(0001) face of beta-Si<sub>3</sub>N<sub>4</sub> bearing 6.0 NH<sub>2</sub> and 6.0 NH species per square nanometre, Si atom (in C2H7NSi; bonded to H and N, and to N of the surface) of the adsorbed product of the step N-SiH(NMe2)2* + H → N-SiH(NMe2)* + HNMe2 (earlier: SiH(NMe2)3 binds at N-H and loses NMe2 as HNMe2), coverage 0.67 × 10¹⁴ cm⁻² | r2SCAN+rVV10 (remark: the product may have lower forms) | interatomic distance between bonded Si and H atoms 1.50 Å | interatomic distance between bonded Si and N atoms 1.74 Å | interatomic distance of the Si-N bond (adsorbate to substrate) 1.71 Å | z coordinate relative to the highest non-hydrogen atom of the slab without adsorbate 1.6 Å